Computed values

According to MS-B86bl, a neutral Al-on-Ge antisite in CaAl3Ge (space group P1) (25-atom cell, from the pure elements) (remark: doubtful: it includes the strain energy of another functional's geometry) has an energy of formation of 0.28 eV. According to DFT-PBEsol, the neutral Zn vacancy (VZn) in CaPt₂ZnSi (space group P4/nmm, #129) (30-atom host supercell, chemical potentials taken from the elemental phases) has an energy of formation of 1.49 eV. At the MACE-MPA-0 (machine-learned potential) level, the neutral Ti vacancy (VTi) in Ti₂NbIn (space group P4/mmm, #123) (32-atom host supercell, chemical potentials taken from the elemental phases) shows an energy of formation of 2.26 eV. According to DFT-PBEsol, the neutral O vacancy (VO) (site 5 of 5) in K₂N₂O₅ (space group P1, #1) (54-atom host supercell, chemical potentials taken from the elemental phases) has an energy of formation of 2.98 eV.